crystal, symmetry, case, method, remark, result
monoclinic (P21/c) ZrO2 with uncompensated vacancies on 1.56% of the O sites, -, "stress-free, Zr32O63 cell", r²SCAN+rVV10, -, mean Bader charge of Zr 2.64 e; mean Bader charge of O -1.34 e
a-TiO2 (4.1 OH/nm²), -, "reaction O-H* + HfCl4 → O-HfCl3* + HCl at a full inhibitor layer of bis(dimethylamino)dimethylsilane (bound by SiMe2(NMe2)2 + H* → SiC4H12N* + C2H7N; 2.0 per nm²), less one molecule per cell,, supercell area of 1.46 nm²", r²SCAN+rVV10, "not checked against measurements; from a constrained structure, not a true saddle; one patch of a glass that a learned potential made", "transition-state energy (relative to the separated reactants) -1.35 eV; activation barrier (from the adsorbed state) 0.36 eV; shift of the transition-state energy by the inhibitor (inhibited less uninhibited surface, each at its best site) 0.13 eV"
clean (100)-oriented TiN surface, -, "Cl atom (bonded to Ta) of intact adsorbed TaCl5, adsorption density 0.86 nm⁻²", r²SCAN ΔSCF on r²SCAN+rVV10 geometries, not checked against measurements, "initial-state part of the Cl 2p3/2 shift (relative to Cl bonded to Ta in gaseous TaCl5, 2.27 Å from its heavy neighbour, after adding the adsorbate-free surface's work function) -3.76 eV"
Mn at the Σ13 (510)[001] symmetric tilt grain boundary in fcc Cu, -, "substituting for Cu, 3.07 solute atoms per nm²", r2SCAN, -, "shortest Mn-Cu distance 2.64 Å; Bader charge of the Mn solute 0.82 e; expansion normal to the boundary, relative to the clean one 0.04 Å; magnetic moment of the Mn solute 4.19 μB"
the reaction SiF2* → SiF* + F* on Mo(110) precovered with 14.3 Si per nm², -, 1.12 nm² cell, r²SCAN+rVV10//rev-vdW-DF2, not checked against measurements, reaction energy (each species adsorbed separately) -0.04 eV
alpha-quartz SiO2, P3221, Re on Si's site, r2SCAN, the spin is unsure, "local moment on the Re atom (charge +1, in its PAW sphere) 1.49 μB; local moment on the Re atom (charge 0, in its PAW sphere) 0.82 μB; local moment on the Re atom (charge -1, in its PAW sphere) 1.65 μB; local moment on the Re atom (charge -2, in its PAW sphere) 2.29 μB"
hydrogen-passivated Ge(100)-2×1 surface with one hydrogen atom on each dimer atom, -, "etch step (*Ge)2(*GeH)GeF + HCl(g) → (*Ge)(*GeH)GeClF + *GeH (HCl breaking the Ge-Ge back bond), in-plane cell area of 1.28 nm²", transition-state theory on HSE06-D3(BJ)//r²SCAN+rVV10, r2SCAN+rVV10 missed its lab check on barriers, "log10 of the rate of crossing the barrier in s⁻¹ (from the gas at 1 Torr, per free site, 25 °C) -16.7; log10 of the rate of crossing the barrier in s⁻¹ (from the gas at 1 Torr, per free site, 250 °C) -8.2; log10 of the rate of crossing the barrier in s⁻¹ (from the gas at 1 Torr, per free site, 600 °C) -3.6; log10 of the rate constant of crossing the barrier in s⁻¹ (from the adsorbed state, 25 °C) -13.7; log10 of the rate constant of crossing the barrier in s⁻¹ (from the adsorbed state, 250 °C) -2.5; log10 of the rate constant of crossing the barrier in s⁻¹ (from the adsorbed state, 600 °C) 3.6"
gas-phase reaction SiH2F2 → SiF2 + H2, -, -, RPBE//PBE0-D3(BJ), the same calculation in ωB97M-V missed its lab check on main-group barriers, activation enthalpy at 298 K (one step) 315.7 kJ/mol
MgO, -, "P_O, net spin moment: 1 μB for charge +4, 0 μB for charge +3", HSE06 + one-dimensional multiphonon theory, "it has rearranged away from the named sites; one charge is never the lowest (negative U); an unsure charge correction; the repulsion is overstated; such values missed their lab check badly, and real capture can be far faster", direct multiphonon capture cross-section at 300 K (hole capture at charge +3) 2.3e-23 cm²; direct multiphonon capture cross-section at 450 K (hole capture at charge +3) 2.2e-22 cm²; direct multiphonon capture coefficient at 300 K (hole capture at charge +3) 1.8e-16 cm³/s; activation energy of the capture cross-section near 300 K (hole capture at charge +3) 0.16 eV
reaction Ru(EtCp)(dmpd)* → Ru(dmpd)* + (EtCp)* on Ru(0001) precovered with 3.8 NH per nm², -, "1.59 nm² cell, dmpd: 2,4-dimethylpentadienyl", harmonic transition-state theory on r²SCAN+rVV10//rev-vdW-DF2, "the same calculation in rev-vdW-DF2 missed its lab check on clean surfaces' barriers; any barrier to entering the layer is left out; the saddle is mainly another motion than the bond's breaking; may be too fast, as any rise to the separated fragments isn't counted", "log10 of the reaction probability per collision from the gas (300 °C, if the layer doesn't block it) -3.9"
gaseous Co(EtCp)H⁻, -, "triplet, anion of: (ethylcyclopentadienyl)hydridocobalt", ωB97X-D3(BJ), -, Hirshfeld charge on the Co atom -0.15 e; Hirshfeld charge on the ethylcyclopentadienyl ligand -0.59 e; Hirshfeld charge on the lone H on the central Co -0.26 e; Hirshfeld spin population on the Co atom 1.92; Hirshfeld spin population on the ethylcyclopentadienyl ligand 0.06; Hirshfeld spin population on the lone H on the central Co 0.01
InGaZnO4 in a low-density amorphous state at 4.75 g/cm³, -, "O atom (bonded to 3 In and 1 Zn at 1.90 to 2.24 Å), defect-free, melt-quenched sample 6", r²SCAN with semicore states, such values missed their lab check; a learned potential made the glass, quadrupole coupling C_Q of ¹⁷O 1.82 MHz